First-principles data

According to r²SCAN+rVV10//rev-vdW-DF2, Al(CH3)2Br adsorbed on Mo(321) (remark: the same calculation in rev-vdW-DF2 missed its lab check on binding energies; some starts fell apart, so it may be short-lived) has a harmonic free energy of adsorption at 10 Pa (200 °C) of -1.86 eV, a harmonic free energy of adsorption at 10 Pa (300 °C) of -1.57 eV and a harmonic free energy of adsorption at 10 Pa (400 °C) of -1.28 eV.
At the PBEsol (partly with r²SCAN force constants) + T-matrix level, cobalt substituting for silicon in 4H-SiC (space group P6₃mc) (polytype: 4H, site: Si (hexagonal), charge: +1 e) (remark: not checked against measurements; the defect's scattering is probably a little low; a weak resonance can come from the cell's size; from a small supercell, whose images affect the defect strongly) shows a resonant phonon-scattering frequency of 6.2 THz.
According to PBEsol + Landauer transport, the asymmetric 43.2° grain boundary (5 -8 4)/(-10 -2 1) (Σ35) in L12 Zr3Al (remark: the same calculation in r2SCAN missed its lab check on pure metals' clean boundaries) has a specific resistance of 2.95 fΩ m², a mean electron reflection probability (incident from the (5 -8 4) grain) of 59.6 %, a mean electron reflection probability (incident from the (-10 -2 1) grain) of 60.3 % and a Landauer conductance per area of 0.2032 ×10¹⁵ S/m².
At the GGA-PBEsol level, the 8-formula-unit SrTiO₃ perovskite supercell with 4 La substituted for Sr and 4 Sc for Ti (a single unstressed quasi-random cell) (remark: not checked against measurements) shows an energy relative to 0.5 perovskite SrTiO3 + 0.5 perovskite LaScO3 of 60.3 meV per formula unit.
At the HSE06-D3(BJ)//r²SCAN+rVV10 level, the reaction In(C2H5)* + F* + Zn(C2H5)2(g) → In(C2H5)2* + ZnF(C2H5)(g) at a top In atom (originally bonded to 3 O and 3 F) on fluorinated bixbyite In2O3(111), with 3.4 F per nm² (1.78 nm² cell) (remark: not checked against measurements; a state may be metastable) shows a reaction energy of the ligand's uptake of 1.80 eV.
At the PBEsol on HSE06 geometries level, a defect pair of substitutional gold and an interstitial carbon atom in Si (charge 0, spin 3/2, about Cs symmetry, nucleus: Si with 3 Si at 2.34 to 2.35 Å and 1 Au at 2.49 Å, 5.06 Å from the atom with the most spin, mean of 2 alike) (remark: a state with opposed spins is lower; the ground state is unsure; not a gapped ground state in this method; the isotropic part lacks core polarization) shows an isotropic ²⁹Si hyperfine coupling a of -31.4 MHz and an axial ²⁹Si hyperfine coupling b (A∥ = a + 2b) of -7.69 MHz.
At the transition-state theory on RPBE with r²SCAN+rVV10's prefactor level, an isolated Ir adatom at a close-packed step edge of Cu(100) (remark: the same calculation in r2SCAN+rVV10 missed its lab check on barriers; the adatom is metastable, as it's lower once it enters or rearranges the surface; the prefactor is assumed, and may be tenfold off) shows a rate per path of descending the step by exchange (25 °C) of 130000 s⁻¹, a rate per path of descending the step by exchange (100 °C) of 4e+06 s⁻¹, a rate per path of descending the step by exchange (250 °C) of 1.9e+08 s⁻¹ and a rate per path of descending the step by exchange (400 °C) of 1.7e+09 s⁻¹.
At the harmonic transition-state theory on RPBE//rev-vdW-DF2 level, the surface reaction Ni(PF₃)₄_ads → Ni(PF₃)₃_ads + PF₃_ads on NiSi₂(111), Si termination (remark: only an estimate, as no saddle converged) shows a log10 of the backward rate constant in s⁻¹ (300 °C, per site at unit coverages) of 2.5 and a log10 of the reaction probability per collision from the gas (300 °C) of -22.0.